DFT results

crystal; symmetry; case; theory; Voronoi atomic spin population ρ [electrons]
diamond cubic Si; Fd-3m; Sn on Si's site next to interstitial Fe, charge +1, spin 3/2, about C2v symmetry, nucleus: Si with 4 Si at 2.35 to 2.39 Å and 1 Fe at 2.79 Å, 2.79 Å from the atom with the most spin; DD-PBE0 on HSE06 geometries; -0.014